r²SCAN+rVV10 gives a 2-atom Nb cluster on bare InP(110) (lowest form found, including any reaction with the surface) (remark: this method missed its lab check; may include a change of the surface itself; an atom lies within the surface; the lowest form lies wholly beneath the top layer; it reacts with the surface, and a lower structure may well be missing) a −E_form per atom of the adsorbed cluster, relative to isolated adatoms (positive = stable) of 0.23 eV.
GGA-PBEsol predicts that grain-boundary Ga in bcc Mo, S3 (111)[1-10] symmetric tilt boundary (one solute atom per 0.69 nm²) (remark: only its sign in r2SCAN was checked against measurements) has a Rice-Wang change in work of separation per solute atom, solute left in its as-cleaved position (negative if embrittling) of -0.09 eV.
r²SCAN+rVV10 gives the etch step (*Si)3Si• + C2F6(g) → (*Si)3SiF + CF3(CF2)(g) (the dangling bond taking F from C2F6) on slab of Si(111) whose top-layer atoms are each capped with one H (1.15 nm² cell) (remark: its k-points omit Γ, so the gap may be too wide) an E_LUMO of the reacted slab (E_vac = 0, any gas product removed) of -3.83 eV.
DD-PBE0 on HSE06 geometries gives Ni replacing Sn in rutile stannic oxide (charge +1, spin 1/2, about C2v symmetry, nucleus: O with 1 Ni at 1.91 Å and 2 Sn at 2.09 to 2.11 Å, 2.66 Å from the atom with the most spin, mean of 4 alike) a ¹⁷O A_iso of -3.00 MHz, an anisotropic part b of the ¹⁷O hyperfine interaction (A∥ = a_iso + 2b) of -5.06 MHz, a nuclear quadrupole coupling constant of ¹⁷O of 8.87 MHz and a net spin within the atom's Voronoi cell of 0.022 electrons.